Calculated properties

Crystal	Space group	Case	Method	Remark	Result
zinc-blende ZnSe	F-43m	Zn on Se's site	HSE06 hybrid DFT	-	ZPL energy for hole capture by the +1 charge state 1.42 eV; relaxation energy for hole capture in charge state +1 0.57 eV; mean phonon energy E<sub>ph</sub> for capture of a hole by the +1 charge state 19 meV; lower-bound estimate of the Huang–Rhys parameter S for hole trapping in charge state +1 30.8; classical NMP hole-capture barrier (initial charge state +1) 0.31 eV; vertical emission energy for radiative hole capture by the +1 state 0.85 eV
HgZn<sub>3</sub>Se<sub>4</sub>	Pmn2<sub>1</sub>, no. 31	fluorine at the selenium position, 4b (0.24, 0.66, 0.36)	r²SCAN+rVV10 with HSE06 band edges	-	ZPL position for electron capture by a center of charge 0 1.02 eV; E<sub>rel</sub> (e⁻ capture at q = 0) 1.13 eV; average phonon energy for electron capture in charge state 0 10 meV; lower bound on the Huang–Rhys factor S for electron capture in charge state 0 115.8; classical NMP barrier (e⁻ capture, initial charge state 0) 0.00 eV
InAsSe3	C2/m	Sn on As's site	r²SCAN+rVV10 with HSE06 band edges	further charges may be stable	ZPL position for electron capture by a center of charge 0 0.49 eV; E<sub>rel</sub> (e⁻ capture at q = 0) 0.45 eV; average phonon energy for electron capture in charge state 0 17 meV; lower bound on the Huang–Rhys factor S for electron capture in charge state 0 26.4; classical NMP barrier (e⁻ capture, initial charge state 0) 0.00 eV
Ga(IO3)3	P63	Mg on Ga's site	r²SCAN with HSE06 band edges	-	ZPL position for electron capture by a center of charge 0 3.58 eV; E<sub>rel</sub> (e⁻ capture at q = 0) 1.47 eV; average phonon energy for electron capture in charge state 0 44 meV; lower bound on the Huang–Rhys factor S for electron capture in charge state 0 33.5; classical NMP barrier (e⁻ capture, initial charge state 0) 0.76 eV; peak photon energy emitted if electron capture by the 0 charge state is radiative 2.12 eV